| Formula | Symmetry | System | measured | Functional | Remark | Result |
|---|---|---|---|---|---|---|
| La4ON3 | Pm-3m | - | - | r2SCAN | - | magnetization M 0.00 μB per atom |
| Ni2Co3 | P4132 | - | - | r2SCAN | - | E_form 0.08 eV per atom |
| AlGaCu2O4 | P-3m1 | - | - | r2SCAN | - | crystal density 5.74 g/cm³; energy relative to competing phases 11 meV per atom; cohesive energy of the solid 5.07 eV per atom |
| FeGa2 | P4/mmm | - | - | r2SCAN | - | bulk modulus 98 GPa |
| CdMn3B | Pm-3m | - | - | r2SCAN | - | E_form -0.06 eV per atom |
| Tl4P2O7 | P-3m1 | - | - | HSE06 | - | theoretical bandgap energy 3.64 eV |
| YGd3O6 | R-3 | (21-31) surface | - | r2SCAN | - | surface energy γ 1.23 J/m^2 |
| Th2GeC | R-3m | (10-14) surface | - | r2SCAN+rVV10 | - | surface energy γ 1.06 J/m^2 |
| AgY4Li3Se2S6 | C2/m | - | - | r2SCAN | - | E_form -1.93 eV per atom |
| AlCdLiP2 | I212121 | (012) surface | - | r2SCAN | - | surface energy γ 0.76 J/m^2 |
| cubic Sm2O3 | - | - | density 7310 kg/m³ (cubic) | PBEsol | - | crystal density 7.22 g/cm³; energy relative to competing phases -429 meV per atom |
| Re4TaC3 | P-6m2 | dilute Cu dopant | - | r2SCAN | - | enthalpy of solution of Cu 1.45 eV; ΔH_sol(Cu) at saturation 1.45 eV; Cu solute misfit volume ΔV -3.8 Å³; change in heat of solution ΔH_sol on going from the elemental reference to saturation 0.00 eV |
| Cd7MoAs15Se | P1 | - | - | HSE06 | - | theoretical bandgap energy 0.14 eV |
| Zr3In | Pmma | - | - | r2SCAN | - | E_form -0.26 eV per atom |
| Ti9C6Bi2 | C2/m | - | - | r2SCAN | - | E_form -0.82 eV per atom |
| Pt4Y3Ba | Pmmn | - | - | r2SCAN | - | E_form -1.19 eV per atom |
| chalcopyrite CdSiAs2 | - | - | - | r2SCAN with spin-orbit coupling | - | r2SCAN overall share of valence-band-edge spins along a single axis 50 %; CBM spin splitting (r2SCAN) 0.000 meV; linear-in-k spin-splitting parameter of the conduction band edge from r²SCAN 0.04 eV Å; relative weight of the Rashba component in the r2SCAN conduction-band-edge spin texture 0.00 %; valley splitting at the valence band maximum (r2SCAN) 0.000 meV |
| Pd8Te | I4/mmm | (301) surface | - | r2SCAN | on (301), next to Pd | dissociative adsorption barrier of gas-phase CH4 (r2SCAN) 0.67 eV; r2SCAN E_act for CH4_ads dissociation 0.78 eV; ETS for CH4 dissociation in r2SCAN 0.67 eV; r2SCAN energy of CH4 fragments coadsorbed on neighboring sites 0.23 eV |
| Cu29Se16 | P1 | - | - | PET-MAD corrected by r2SCAN, by classical dynamics | from a line fitted to a curved Arrhenius plot | activation energy of copper self-diffusion in the defect-free crystal from molecular dynamics with a DFT-corrected interatomic potential 0.25 eV |
| Sr2CdS3 | P-3m1 | - | - | G0W0@r2SCAN (with r2SCAN's spin-orbit coupling added) | - | theoretical minimum direct band gap (G0W0+SOC) 3.88 eV; theoretical direct QP gap minus fundamental QP gap (G_0W_0, SOC included) 0.05 eV |
| Mn7MoSb4 | P4mm | - | - | r2SCAN | - | E_form -0.09 eV per atom |
| Sn3GeTe4 | R3m | - | - | r2SCAN+rVV10 | - | theoretical bandgap energy 0.24 eV |
| Zr3KO2N2 | P-3m1 | - | - | r2SCAN | - | shear modulus 104 GPa; Young's modulus 259 GPa |
| MgLi2GeS4 | I-4 | - | - | r2SCAN | - | magnetization M 0.00 μB per atom |
| Al3Ga2CoZr | Cmmm | slab: large | - | r2SCAN | +0.44 eV on another face | difference in adsorption energies (H minus N) at the r²SCAN level 1.65 eV |
| Cu31NaO48 | R3 | - | - | r2SCAN+U | - | volume 9.5 A^3/atom |
| OsPr6Cs4I13 | C2/m | - | - | r2SCAN+rVV10 | - | volume 44.5 A^3/atom |
| Bi2Sr7S10 | C2 | neutral S monovacancy | - | r2SCAN+rVV10 | - | ΔM_tot per vacancy 0.00 Bohr magnetons |
| PbPtLi | F-43m | - | - | r2SCAN+rVV10 | - | volume 20.8 A^3/atom |
| BaMoO4 | Pna21 | - | - | r2SCAN+U | - | shear modulus 17 GPa; Young's modulus 46 GPa |
| Ta4GeC3 | P63/mmc | (10-12) surface | - | r2SCAN | - | surface energy γ 2.14 J/m^2 |
| SnHg2S4 | I-4 | interstitial Ag | - | r2SCAN+rVV10 | - | effective volume of one added silver atom 31.7 Å³; change in the cell's net magnetic moment due to a single silver interstitial 0.00 Bohr magnetons |